Simulation summary

| Formula | System | Functional | Remark | Solution energy (taking up bixbyite Lu2O3 and giving off monoclinic HfO2) [eV per Lu] |
|---|---|---|---|---|
| vacuum-separated HfO₂ (001) slab containing 6 cation planes and constructed from the non-centrosymmetric orthorhombic structure (space group Pca2_1) | P along [001], 1×2 supercell, 2 each of OH⁻ on the (+) polar surface and H⁺ on the (−) polar surface, Hf-site doping with 2 Lu plus 1 O vacancy per 52 Å² supercell, Lu in cation layer 1 counted from the (+) surface | r2SCAN+rVV10 | not checked against measurements; includes a lasting rearrangement of the host | -0.069 |